Task: estimate the G₀W₀@r2SCAN (with r2SCAN's spin-orbit coupling added) result for Ba3Co(CN)3 (P6_3/m).
Answer: calculated lowest direct G₀W₀ quasiparticle gap including SOC 2.00 eV and calculated offset of the smallest direct gap above the band gap in G0W0 with SOC 0.57 eV

Q: What does G₀W₀@r2SCAN (with r2SCAN's spin-orbit coupling added) give for AgBiCr4O14 (I4)?
A: The calculated lowest direct G₀W₀ quasiparticle gap including SOC is 3.21 eV and the calculated offset of the smallest direct gap above the band gap in G0W0 with SOC is 0.00 eV.

Q: What does G₀W₀@r2SCAN (with r2SCAN's spin-orbit coupling added) give for LiZnBeAlS4 (I-4)?
A: The calculated lowest direct G₀W₀ quasiparticle gap including SOC is 5.12 eV and the calculated offset of the smallest direct gap above the band gap in G0W0 with SOC is 0.00 eV.

Q: What does G₀W₀@r2SCAN (with r2SCAN's spin-orbit coupling added) give for SrSi6N8 (Imm2)?
A: The calculated lowest direct G₀W₀ quasiparticle gap including SOC is 5.65 eV and the calculated offset of the smallest direct gap above the band gap in G0W0 with SOC is 0.41 eV.

Q: What does G₀W₀@r2SCAN (with r2SCAN's spin-orbit coupling added) give for HfGe2O6 (P4_2/mnm)?
A: The calculated lowest direct G₀W₀ quasiparticle gap including SOC is 4.93 eV and the calculated offset of the smallest direct gap above the band gap in G0W0 with SOC is 0.00 eV.

Task: estimate the G₀W₀@r2SCAN (with r2SCAN's spin-orbit coupling added) result for Bi3AsO6 (P21).
Answer: calculated lowest direct G₀W₀ quasiparticle gap including SOC 3.23 eV and calculated offset of the smallest direct gap above the band gap in G0W0 with SOC 0.16 eV

Task: estimate the G₀W₀@r2SCAN (with r2SCAN's spin-orbit coupling added) result for Ba3SnTe5 (I4/mcm).
Answer: calculated lowest direct G₀W₀ quasiparticle gap including SOC 0.89 eV and calculated offset of the smallest direct gap above the band gap in G0W0 with SOC 0.00 eV

Task: estimate the G₀W₀@r2SCAN (with r2SCAN's spin-orbit coupling added) result for GaAsO4 (gallium(III) arsenate) (P2_1/c).
Answer: calculated lowest direct G₀W₀ quasiparticle gap including SOC 3.81 eV and calculated offset of the smallest direct gap above the band gap in G0W0 with SOC 0.00 eV

Task: estimate the G₀W₀@r2SCAN (with r2SCAN's spin-orbit coupling added) result for ZnBeO2 (Pna2_1).
Answer: calculated lowest direct G₀W₀ quasiparticle gap including SOC 5.67 eV and calculated offset of the smallest direct gap above the band gap in G0W0 with SOC 0.00 eV

Q: What does G₀W₀@r2SCAN (with r2SCAN's spin-orbit coupling added) give for KGa2AsS2 (P-4m2)?
A: The calculated lowest direct G₀W₀ quasiparticle gap including SOC is 2.33 eV and the calculated offset of the smallest direct gap above the band gap in G0W0 with SOC is 0.00 eV.

Task: estimate the G₀W₀@r2SCAN (with r2SCAN's spin-orbit coupling added) result for Ga2O3 (gallium sesquioxide) (Pbcn).
Answer: calculated lowest direct G₀W₀ quasiparticle gap including SOC 5.00 eV and calculated offset of the smallest direct gap above the band gap in G0W0 with SOC 0.19 eV

Task: estimate the G₀W₀@r2SCAN (with r2SCAN's spin-orbit coupling added) result for SrTeSe2 (P-42_1m).
Answer: calculated lowest direct G₀W₀ quasiparticle gap including SOC 1.97 eV and calculated offset of the smallest direct gap above the band gap in G0W0 with SOC 0.10 eV

Task: estimate the G₀W₀@r2SCAN (with r2SCAN's spin-orbit coupling added) result for PtSiS (Pca21).
Answer: calculated lowest direct G₀W₀ quasiparticle gap including SOC 2.27 eV and calculated offset of the smallest direct gap above the band gap in G0W0 with SOC 0.42 eV

Q: What does G₀W₀@r2SCAN (with r2SCAN's spin-orbit coupling added) give for SnB4O7 (Pmn21)?
A: The calculated lowest direct G₀W₀ quasiparticle gap including SOC is 6.58 eV and the calculated offset of the smallest direct gap above the band gap in G0W0 with SOC is 0.68 eV.

Task: estimate the G₀W₀@r2SCAN (with r2SCAN's spin-orbit coupling added) result for BaMgCdTe3 (Cmcm).
Answer: calculated lowest direct G₀W₀ quasiparticle gap including SOC 2.35 eV and calculated offset of the smallest direct gap above the band gap in G0W0 with SOC 0.25 eV

Q: What does G₀W₀@r2SCAN (with r2SCAN's spin-orbit coupling added) give for AgPt2Se3 (P-3m1)?
A: The calculated lowest direct G₀W₀ quasiparticle gap including SOC is 0.36 eV and the calculated offset of the smallest direct gap above the band gap in G0W0 with SOC is 0.15 eV.

Q: What does G₀W₀@r2SCAN (with r2SCAN's spin-orbit coupling added) give for Rb4InHf2SnTaO12 (P3m1)?
A: The calculated lowest direct G₀W₀ quasiparticle gap including SOC is 5.36 eV and the calculated offset of the smallest direct gap above the band gap in G0W0 with SOC is 0.00 eV.

Task: estimate the G₀W₀@r2SCAN (with r2SCAN's spin-orbit coupling added) result for La2IrTa3O12 (P2_1).
Answer: calculated lowest direct G₀W₀ quasiparticle gap including SOC 3.18 eV and calculated offset of the smallest direct gap above the band gap in G0W0 with SOC 0.16 eV

Q: What does G₀W₀@r2SCAN give for Mg3Al14O24 (Cm)?
A: The calculated lowest direct G₀W₀ quasiparticle gap including SOC is 8.15 eV and the calculated offset of the smallest direct gap above the band gap in G0W0 with SOC is 0.15 eV.

Task: estimate the G₀W₀@r2SCAN (with r2SCAN's spin-orbit coupling added) result for AuSeO3 (P-1).
Answer: calculated lowest direct G₀W₀ quasiparticle gap including SOC 2.76 eV and calculated offset of the smallest direct gap above the band gap in G0W0 with SOC 0.10 eV

Task: estimate the G₀W₀@r2SCAN (with r2SCAN's spin-orbit coupling added) result for CsBeSiH5 (C2/m).
Answer: calculated lowest direct G₀W₀ quasiparticle gap including SOC 5.98 eV and calculated offset of the smallest direct gap above the band gap in G0W0 with SOC 0.05 eV

Task: estimate the G₀W₀@r2SCAN (with r2SCAN's spin-orbit coupling added) result for Ag2HgSiTe3Se (Cm).
Answer: calculated lowest direct G₀W₀ quasiparticle gap including SOC 0.91 eV and calculated offset of the smallest direct gap above the band gap in G0W0 with SOC 0.00 eV

Q: What does G₀W₀@r2SCAN (with r2SCAN's spin-orbit coupling added) give for Pb2As2O7 (C2/m)?
A: The calculated lowest direct G₀W₀ quasiparticle gap including SOC is 4.29 eV and the calculated offset of the smallest direct gap above the band gap in G0W0 with SOC is 0.06 eV.

Q: What does G₀W₀@r2SCAN give for Al2O3 (Pna21)?
A: The calculated lowest direct G₀W₀ quasiparticle gap including SOC is 8.56 eV and the calculated offset of the smallest direct gap above the band gap in G0W0 with SOC is 0.00 eV.

Q: What does G₀W₀@r2SCAN (with r2SCAN's spin-orbit coupling added) give for BiSbO2S (P21/m)?
A: The calculated lowest direct G₀W₀ quasiparticle gap including SOC is 2.51 eV and the calculated offset of the smallest direct gap above the band gap in G0W0 with SOC is 0.32 eV.

Q: What does G₀W₀@r2SCAN (with r2SCAN's spin-orbit coupling added) give for Li6InN3 (C2/m)?
A: The calculated lowest direct G₀W₀ quasiparticle gap including SOC is 3.01 eV and the calculated offset of the smallest direct gap above the band gap in G0W0 with SOC is 0.00 eV.

Task: estimate the G₀W₀@r2SCAN (with r2SCAN's spin-orbit coupling added) result for Nb3TeBrCl6 (P3m1).
Answer: calculated lowest direct G₀W₀ quasiparticle gap including SOC 1.67 eV and calculated offset of the smallest direct gap above the band gap in G0W0 with SOC 0.00 eV

Task: estimate the G₀W₀@r2SCAN (with r2SCAN's spin-orbit coupling added) result for Ba2PbTiO6 (R-3m).
Answer: calculated lowest direct G₀W₀ quasiparticle gap including SOC 2.39 eV and calculated offset of the smallest direct gap above the band gap in G0W0 with SOC 0.00 eV

Task: estimate the G₀W₀@r2SCAN (with r2SCAN's spin-orbit coupling added) result for BaHgTe2 (I4/mcm).
Answer: calculated lowest direct G₀W₀ quasiparticle gap including SOC 1.40 eV and calculated offset of the smallest direct gap above the band gap in G0W0 with SOC 0.36 eV

Q: What does G₀W₀@r2SCAN (with r2SCAN's spin-orbit coupling added) give for Li2SrCdAs2 (P3m1)?
A: The calculated lowest direct G₀W₀ quasiparticle gap including SOC is 1.10 eV and the calculated offset of the smallest direct gap above the band gap in G0W0 with SOC is 0.02 eV.

Task: estimate the G₀W₀@r2SCAN (with r2SCAN's spin-orbit coupling added) result for NaLiMgSn2Se4 (R3m).
Answer: calculated lowest direct G₀W₀ quasiparticle gap including SOC 1.53 eV and calculated offset of the smallest direct gap above the band gap in G0W0 with SOC 0.05 eV

Task: estimate the G₀W₀@r2SCAN (with r2SCAN's spin-orbit coupling added) result for PbBi4Si5O18 (Pm).
Answer: calculated lowest direct G₀W₀ quasiparticle gap including SOC 4.26 eV and calculated offset of the smallest direct gap above the band gap in G0W0 with SOC 0.11 eV